First-principles data

## Ni4CaSrF12 (space group C2/m, monoclinic)
r²SCAN results
strong-absorption edge at α = 10 × 10⁴ cm⁻¹: 6.316 eV
optical reflectivity at a wavelength of 589 nm: 4.268 %
real refractive index (589 nm): 1.521
optical extinction coefficient at a wavelength of 589 nm: 0.000
real refractive index (193 nm): 1.888
optical extinction coefficient at a wavelength of 193 nm: 0.210

## SnTiHfS6 (space group Cm, monoclinic)
r2SCAN0 results
strong-absorption edge at α = 10 × 10⁴ cm⁻¹: 2.986 eV
optical reflectivity at a wavelength of 589 nm: 24.68 %
real refractive index (589 nm): 2.974
optical extinction coefficient at a wavelength of 589 nm: 0.000
real refractive index (193 nm): 2.262
optical extinction coefficient at a wavelength of 193 nm: 1.487

## Ga6In5AlO18 (space group P1, triclinic)
r²SCAN results
strong-absorption edge at α = 10 × 10⁴ cm⁻¹: 3.854 eV
optical reflectivity at a wavelength of 589 nm: 8.864 %
real refractive index (589 nm): 1.848
optical extinction coefficient at a wavelength of 589 nm: 0.000
real refractive index (193 nm): 1.770
optical extinction coefficient at a wavelength of 193 nm: 0.463

## ZnMg4STe4 (space group P1, triclinic)
HSE results
strong-absorption edge at α = 10 × 10⁴ cm⁻¹: 3.994 eV
optical reflectivity at a wavelength of 589 nm: 17.04 %
real refractive index (589 nm): 2.406
optical extinction coefficient at a wavelength of 589 nm: 0.000
real refractive index (193 nm): 2.164
optical extinction coefficient at a wavelength of 193 nm: 1.894

## Ga5BAs6 (space group Pm, monoclinic)
PBEsol0 results
strong-absorption edge at α = 10 × 10⁴ cm⁻¹: 3.153 eV
optical reflectivity at a wavelength of 589 nm: 29.02 %
real refractive index (589 nm): 3.335
optical extinction coefficient at a wavelength of 589 nm: 0.021
real refractive index (193 nm): 2.411
optical extinction coefficient at a wavelength of 193 nm: 3.216

## LuYSrF8 (space group C2, monoclinic)
DD-PBE0 results
strong-absorption edge at α = 10 × 10⁴ cm⁻¹: 12.85 eV
optical reflectivity at a wavelength of 589 nm: 3.434 %
real refractive index (589 nm): 1.455
optical extinction coefficient at a wavelength of 589 nm: 0.000
real refractive index (193 nm): 1.500
optical extinction coefficient at a wavelength of 193 nm: 0.000

## Ti3ZrLu4O14 (space group R-3m, rhombohedral)
r²SCAN results
strong-absorption edge at α = 10 × 10⁴ cm⁻¹: 3.591 eV
optical reflectivity at a wavelength of 589 nm: 16.71 %
real refractive index (589 nm): 2.383
optical extinction coefficient at a wavelength of 589 nm: 0.000
real refractive index (193 nm): 2.533
optical extinction coefficient at a wavelength of 193 nm: 0.724

## magnesium orthogermanate (space group I41/amd, tetragonal), Ni atom occupying a Mg lattice site (Ni_Mg), 1 in 8
GGA-PBEsol results
strong-absorption edge at α = 10 × 10⁴ cm⁻¹: 3.383 eV
optical reflectivity at a wavelength of 589 nm: 11.57 %
real refractive index (589 nm): 2.031
optical extinction coefficient at a wavelength of 589 nm: 0.014
real refractive index (193 nm): 2.044
optical extinction coefficient at a wavelength of 193 nm: 0.466

## Sn2Ge2SeTe3 (space group Cm)
GGA-PBEsol results
strong-absorption edge at α = 10 × 10⁴ cm⁻¹: 0.717 eV
optical reflectivity at a wavelength of 589 nm: 75.02 %
real refractive index (589 nm): 3.352
optical extinction coefficient at a wavelength of 589 nm: 5.894
real refractive index (193 nm): 1.089
optical extinction coefficient at a wavelength of 193 nm: 1.951

## Pb4Ca2Se3S3 (space group Pmmm, orthorhombic)
r²SCAN results
strong-absorption edge at α = 10 × 10⁴ cm⁻¹: 2.297 eV
optical reflectivity at a wavelength of 589 nm: 35.02 %
real refractive index (589 nm): 3.878
optical extinction coefficient at a wavelength of 589 nm: 0.282
real refractive index (193 nm): 1.333
optical extinction coefficient at a wavelength of 193 nm: 2.103

## cubic boron monoarsenide
GW (G0W0 from HSE06) results
strong-absorption edge at α = 10 × 10⁴ cm⁻¹: 4.107 eV
optical reflectivity at a wavelength of 589 nm: 25.75 %
real refractive index (589 nm): 3.061
optical extinction coefficient at a wavelength of 589 nm: 0.000
real refractive index (193 nm): 5.122
optical extinction coefficient at a wavelength of 193 nm: 2.472
experiment: refractive index 3.04 (zincblende, at 908 nm)

## AlGa7C6 (space group Pm)
r2SCAN0 results
strong-absorption edge at α = 10 × 10⁴ cm⁻¹: 4.030 eV
optical reflectivity at a wavelength of 589 nm: 24.12 %
real refractive index (589 nm): 2.931
optical extinction coefficient at a wavelength of 589 nm: 0.000
real refractive index (193 nm): 3.162
optical extinction coefficient at a wavelength of 193 nm: 2.537